First-principles data

The H–F complex (H_i–F_i) in indium gallium zinc oxide (InGaZnO4) in P2/m (Ga and Zn ordered in rows, charge +1, spin 1/2, about C1 symmetry, nucleus: Zn with 4 O at 1.96 to 2.02 Å, 2.02 Å from the atom with the most spin) was studied in PBEsol on HSE06 geometries (remark: a lower, rearranged state exists; the isotropic part lacks core polarization), where its a_iso(⁶⁷Zn) equals -11.6 MHz and its axial hyperfine parameter b(⁶⁷Zn) (where A∥ = a + 2b) equals -1.93 MHz. O-site As (AsO) in wurtzite ZnO in P63mc (charge +1, spin 1, about C1 symmetry, nucleus: Zn with 3 O at 1.93 to 1.94 Å and 1 As at 2.47 Å, 2.47 Å from the atom with the most spin) was studied in r2SCAN on HSE06 geometries (remark: the isotropic part lacks core polarization), where its a_iso(⁶⁷Zn) equals -12.7 MHz and its axial hyperfine parameter b(⁶⁷Zn) (where A∥ = a + 2b) equals 4.28 MHz.